FeV5 (space group P4/mmm) / r²SCAN / volumetric mass density: 6.830 g cm⁻³ / average nearest-neighbour interatomic distance: 2.528 Å / lattice parameter along the a axis: 2.914 Å / cell parameter along the c axis: 8.889 Å / mean first-shell distance at the V site: 2.689 Å
Ag3Au2CuSn2 (space group Amm2) / HSE / DOS within ~0.2 eV of E_F: 0.225 states/eV per atom